When LiK3S2 (space group P-4m2) is calculated with DD-RSH-CAM, the calculated min. direct gap is 4.659 eV.
When Ti3Al (space group I4/mmm) (on the lattice of Ti3In) is calculated with DFT (LDA), the density of states within about 0.2 eV of the Fermi energy is 1.096 states/eV per atom and the mean Fermi velocity ⟨vF⟩ is 2.097 10⁵ m/s.
When Au2Ag3In (space group P-6m2) is calculated with hybrid DFT (HSE06), the density of states within about 0.2 eV of the Fermi energy is 0.214 states/eV per atom.
We ran DFT (r2SCAN) on BaMgSO (space group Cmcm) and found that its average volume per atom is 20.5 A^3/atom.